First-principles data

With GAM, we obtain for LiIrS2 (space group P-3m1) a hole mass (harmonic mean over directions) of 0.898 m_e, a shear modulus (Hill average) of 38.28 GPa, a Young's modulus (Hill average) of 97.30 GPa, an elastic constant C11 of 188.8 GPa and an elastic constant C12 of 52.52 GPa. With PBEsol, we obtain for AsCaMg2P (space group P3m1) a hole mass (harmonic mean over directions) of 0.292 m_e, a shear modulus (Hill average) of 40.45 GPa, a Young's modulus (Hill average) of 97.96 GPa, an elastic constant C11 of 113.7 GPa and an elastic constant C12 of 38.04 GPa. Calculations on Bi2NaO6Ta (space group R3) with mBEEF yield a hole mass (harmonic mean over directions) of 2.929 m_e. With r2SCAN-L, we obtain for Ba3S6Y2 (space group I4/mmm) a hole mass (harmonic mean over directions) of 0.759 m_e. With optPBE-vdW, we obtain for Cl6InRbSn (space group P312) a hole mass (harmonic mean over directions) of 3.598 m_e. With LDA, we obtain for AsPdY (space group F-43m) a hole mass (harmonic mean over directions) of 0.118 m_e, a shear modulus (Hill average) of 43.50 GPa, a Young's modulus (Hill average) of 115.7 GPa, an elastic constant C11 of 160.2 GPa and an elastic constant C12 of 90.16 GPa. Calculations on AsCo2SbSe2 (space group P21) with PBEsol (remark: doubtful) yield a hole mass (harmonic mean over directions) of 0.451 m_e. With r2SCAN, we obtain for CsLa2NaO4 (space group P-6m2) (remark: doubtful) a hole mass (harmonic mean over directions) of 1.698 m_e. Calculations on AsGa2In2Sb3 (space group C2) with HSE06 yield a hole mass (harmonic mean over directions) of 0.063 m_e and an energy of mixing from InGaAs2 and InGaSb2 in the I-42d structure of 12.85 meV/atom. With PBEsol, we obtain for Cs2KNaSe2 (space group P4mm) a hole mass (harmonic mean over directions) of 1.579 m_e and a median energy of the optical transitions of 4.648 eV. Calculations on Ca2F2GeTe2 (space group P-4m2) with r2SCAN yield a hole mass (harmonic mean over directions) of 0.581 m_e. Calculations on Be2Cd2SeTe3 (space group Fmm2) with mBJ yield a hole mass (harmonic mean over directions) of 0.369 m_e.